Computed values

[BEEF-vdW] (11-20) AlLaSi2 surface in P-3m1, No. 164, 8.3 Å thick: density of states within about 0.2 eV of the Fermi level = 0.415 states/eV per atom
[r2SCAN+rVV10] chromium diboride in P63/mmc, No. 194: density of states within about 0.4 eV of the Fermi level = 0.352 states/eV per atom
[EAM (force field)] Au5Ta in P4/mmm, No. 123 (remark: doubtful: it relaxed to a cell whose proportions differ from the given one's by over 8%): lowest optical phonon at the zone centre (negative if imaginary) = 31.99 cm⁻¹
[DFT (r2SCAN)] Zr2Ta2WC5 in Cm, neutral Zr vacancy (site 2 of 2), 30-atom cell: mean outward shift of the defect site's first shell of neighbours = 0.067 Å, largest shift of a host atom = 0.127 Å